At the vdW-DF-cx level, tetragonal iron iridium gallium silicide (Fe₄Ir₂GaSi) in P4̄m2 shows a magnetic moment of 1.21 μB per atom.
According to PBEsol, tetragonal Fe-Co-Ni compound Fe₁₄CoNi in I4/mmm (+2% biaxial strain parallel to (001)) has a magnetic moment of 2.26 μB per atom.
According to PBEsol, orthorhombic Mn₄Sc₂SiGeC₂ in Amm2 (+4.5% [100]/[001] shear strain) has a magnetic moment of 0.44 μB per atom.
At the PBEsol level, rhombohedral platinum copper fluoride (PtCuF₆) in R3̄ (P = 4 GPa) (remark: doubtful: the cells may be in different spin or electronic states, so their differences needn't come from the stated change) shows a magnetic moment of 0.12 μB per atom.
At the PBEsol level, rhombohedral Fe-Mn-Al compound Fe₄MnAl₂ in R3̄m (P = 2 GPa) shows a magnetic moment of 1.41 μB per atom.
According to LDA, tetragonal manganese iron zirconium germanide (MnFeZrGe₂) in I4̄m2 has a magnetic moment of 0.68 μB per atom.
According to r2SCAN, orthorhombic Fe-Pt-Pd-Ni compound Fe₃PtPd₂Ni₂ in Amm2 has a magnetic moment of 1.44 μB per atom.
At the AM05 level, tetragonal IrRbCsCl₄Br₂ in I4̄m2 (+3.6% biaxial strain parallel to (001)) shows a magnetic moment of 0.11 μB per atom.
At the r2SCAN level, tetragonal Zr-Au-Co compound Zr₅Au₄Co in P4/mmm shows a magnetic moment of 0.21 μB per atom.
According to r2SCAN, Fe5Pt4Ni in P4/mmm (+1.5% uniaxial strain along [001]) has a magnetic moment of 1.77 μB per atom.
At the PBEsol level, tetragonal barium nickel silicide (BaNi₃Si) in P4/nmm (same cell size and shape as BaAu₃Si) shows a magnetic moment of 0.07 μB per atom.
At the PBEsol level, orthorhombic BiNi₂SbO₈ in Immm (same cell size and shape as Fe₂BiSbO₈) (remark: doubtful) shows a magnetic moment of 0.06 μB per atom.
According to HSE06, tetragonal Ti-Co-Cu-Al compound Ti₄CoCu₈Al₃ in P4/mmm (-0.8% biaxial strain parallel to (001)) (remark: doubtful: the cells may be in different spin or electronic states, so their differences needn't come from the stated change) has a magnetic moment of 0.36 μB per atom.
At the LDA level, cubic barium chromium fluoride (BaCrF₆) in Fm3̄m (collinear up-up-down state) shows a magnetic moment of 0.08 μB per atom.
At the PBEsol level, tetragonal CuEuSF in P4/nmm (+2% strain along the [001] axis, no transverse cell relaxation) shows a magnetic moment of 1.75 μB per atom.
According to PBEsol, monoclinic Fe-Pd-Ni compound FePdNi₄ in C2/m has a magnetic moment of 0.93 μB per atom.
According to vdW-DF-cx, orthorhombic Cr-Pt compound CrPt₂ in Cmcm has a magnetic moment of 0.87 μB per atom.
According to HISS, trigonal cobalt gallium selenide (Co₂Ga₂Se₅) in P3̄m1 has a magnetic moment of 0.22 μB per atom.
According to LDA, cubic W-Ru compound WRu in Pm3̄m (same cell size and shape as TiRu) has a magnetic moment of 0.00 μB per atom.
According to LDA, tetragonal Ta-Cr-Al compound TaCrAl₆ in P4/mmm has a magnetic moment of 0.13 μB per atom.
At the HSE06 level, tetragonal lanthanum chromium copper phosphide (La₂CrCu₃P₄) in P4̄m2 shows a magnetic moment of 0.47 μB per atom.
According to PBEsol, tetragonal Mo-Ni-Cu compound MoNi₂Cu in I4/mmm (same cell size and shape as MoPd₂Cu) has a magnetic moment of 0.00 μB per atom.
At the PBEsol level, BaTi2AlO6 in Cm (+2% uniaxial strain along [001]) shows a magnetic moment of 0.10 μB per atom.
At the r2SCAN level, tetragonal Mn-Co-Pd-Pt compound Mn₅CoPd₃Pt in P4mm shows a magnetic moment of 2.34 μB per atom.
According to HSE06, orthorhombic Fe-Co-Ga compound Fe₅Co₆Ga in Cmmm has a magnetic moment of 2.08 μB per atom.
At the HSE06 level, rhombohedral Pt-Ni compound Pt₄Ni₃ in R3 (ferromagnetic order) shows a magnetic moment of 0.67 μB per atom.
According to HSE06+D3(BJ), monoclinic niobium vanadium sulfide (NbVS₄) in C2/m has a magnetic moment of 0.33 μB per atom.
At the rMS-RPBEl level, tetragonal Fe-Co-Rh compound Fe₅CoRh₂ in I4/mmm shows a magnetic moment of 2.29 μB per atom.
According to HSE06+D3(BJ), NbVSe4 in Pm (on the lattice of NbMoSe4) has a magnetic moment of 0.33 μB per atom.
At the MS0 level, orthorhombic iron gold silicide (Fe₂Au₅Si) in Pbam (remark: not the ground state) shows a magnetic moment of 0.76 μB per atom.
According to rVV10, tetragonal Ir-Mn compound IrMn in P4/mmm (+1.2% [110]/[001] shear strain) has a magnetic moment of 0.00 μB per atom.
At the HSE06 level, tetragonal NiSr₃N₂O in P4/mmm (same cell size and shape as Ba₃NiN₂O) shows a magnetic moment of 0.29 μB per atom.